First-principles data

diamond-cubic Ge [Fd-3m] by MACE-MPA-0 (machine-learned potential) => bulk modulus 73 GPa [expt.: bulk modulus = 77.2 GPa (isothermal)]
Mo3WS8 [Pmm2], (010) biaxial strain, ε = -1.6% by GFN1-xTB (tight binding) (remark: doubtful: it relaxed to a cell whose proportions differ from the given one's by over 8%) => orientationally averaged effective hole mass (harmonic average) 1.074 mₑ, total energy per atom referenced to zero strain 5.768 meV per atom, direction-averaged in-plane stress σ_ip (positive for tension) -3.381 GPa
Cu2HgSnS4 [I-42m] by MACE-MPA-0 (machine-learned potential) => E_f -0.30 eV atom⁻¹
hexagonal chromium disilicide, 4.5 GPa by r²SCAN => lowest ω_opt(Γ) (< 0 if imaginary) 212.8 cm⁻¹
BaSrAs4O12 [P2/m] by GGA-PBEsol => E_f -1.82 eV atom⁻¹
AlInGa2O6 [R3] by LDA (remark: doubtful) => orientationally averaged effective hole mass (harmonic average) 1.584 mₑ
CdPbO2, free-standing 2D crystal, -1% equibiaxial in-plane strain by PBE+D3 (remark: doubtful) => E_vac − E_CBM 2.44 eV
Hf3S4Se2 [P-3m1], P-3m1-ordered, unlike-pair fraction 33% by optB86b-vdW => conduction-band effective mass 0.55 mₑ
Al2InN3 [P-3m1] by LDA => crystal density 6.140 g cm⁻³, ⟨d_NN⟩ 2.098 Å, lattice parameter along the a axis 2.981 Å, cell length c 14.81 Å, ⟨d⟩ from the Al site to its 6 NNs 2.063 Å
CdZn3S2Te2 [P-4m2], (001) biaxial strain, ε = -0.8% by GGA-PBE (remark: doubtful) => orientationally averaged effective hole mass (harmonic average) 0.217 mₑ
scandium oxide fluoride (ScOF) [R-3m] by GGA-PBEsol => lowest ω_opt(Γ) (< 0 if imaginary) 182.9 cm⁻¹, ε_∞ (isotropic average) 3.977, n_avg (long-wavelength limit, mean over directions) 1.994, refractive index difference n_e − n_o -0.122
Bi2RuFeO6 [Cm] by revTPSS (remark: doubtful: it includes the strain energy of another functional's geometry) => E_f -1.03 eV atom⁻¹
In6TeSSe4, free-standing 2D crystal, uniaxial strain of +1.6% in the sheet plane, transverse to the shortest primitive vector by GGA-PBE (remark: doubtful) => E_vac − E_VBM 5.80 eV
SmNiFeGa2 [I-4m2] by GGA-PBEsol (remark: not the ground state) => cell volume per atom 16.5 A^3/atom
GdInN2 [R-3m], (0001) biaxial strain, ε = +1% by WC => net magnetization 1.75 Bohr magnetons per atom
SnZnO2 [P4mm] by r2SCAN+rVV10 => calculated energy band gap 1.76 eV